We ran r2SCAN+rVV10//rev-vdW-DF2 on adsorbed AlI on Al-terminated θ-CuAl₂(001) (remark: the same calculation in rev-vdW-DF2 missed its lab check on binding energies) and found that its harmonic free energy of adsorption at 10 Pa (200 °C) is -1.01 eV, its harmonic free energy of adsorption at 10 Pa (300 °C) is -0.76 eV and its harmonic free energy of adsorption at 10 Pa (400 °C) is -0.52 eV.

We ran optB88-vdW//rev-vdW-DF2 on adsorbed AlH₂(Me-amd) on iridium (111) (Me-amd: N,N'-dimethylacetamidinate) (remark: the same calculation in rev-vdW-DF2 missed its lab check on binding energies; a bond is so stretched that an adsorbate may be little more than its pieces) and found that its harmonic free energy of adsorption at 10 Pa (200 °C) is -2.67 eV, its harmonic free energy of adsorption at 10 Pa (300 °C) is -2.40 eV and its harmonic free energy of adsorption at 10 Pa (400 °C) is -2.13 eV.

We ran optB88-vdW//rev-vdW-DF2 on iPr-dad adsorbed on Al/Ni-terminated NiAl(110) (iPr-dad: 1,4-diisopropyl-1,4-diazabutadiene) (remark: the same calculation in rev-vdW-DF2 missed its lab check on binding energies) and found that its harmonic free energy of adsorption at 10 Pa (200 °C) is -0.72 eV, its harmonic free energy of adsorption at 10 Pa (300 °C) is -0.41 eV and its harmonic free energy of adsorption at 10 Pa (400 °C) is -0.10 eV.

When cyclo[CH(CH(CH3)2)CH2CH2CH(CH3)CH2CH2] adsorbed on Ru(10-11) is calculated with r2SCAN+rVV10//rev-vdW-DF2 (remark: the same calculation in rev-vdW-DF2 missed its lab check on binding energies), the harmonic free energy of adsorption at 10 Pa (200 °C) is -0.34 eV, the harmonic free energy of adsorption at 10 Pa (300 °C) is -0.07 eV and the harmonic free energy of adsorption at 10 Pa (400 °C) is 0.19 eV.